r2SCAN + T-matrix and Boltzmann transport run on ZnInGaO₄ [R3m], hafnium substitutional on zinc, ordered approximant, net defect charge +2 e, 1×10²⁶ defects/m³, e-ph scattering omitted (remark: this method missed its lab check on dopants that give free carriers; the defect's scattering is probably a little low; the real, disordered material conducts heat much less well) finished: ⟨τph-def⁻¹⟩ at 0.5 THz (IFC perturbation only) = 0.0073 ns⁻¹, ⟨τph-def⁻¹⟩ at 2 THz (IFC perturbation only) = 6.7 ns⁻¹